| formula | symmetry | system | method | remark | orientationally averaged effective hole mass (harmonic average) [m₀] |
|---|---|---|---|---|---|
| Sc2Zr2O7 | C2/m | - | HLE17 | doubtful | 4.246 |
| ordered InSe0.75S0.25 | Pm | 2D sheet, 1 layer | r2SCAN+D3(BJ) | - | 4.147 |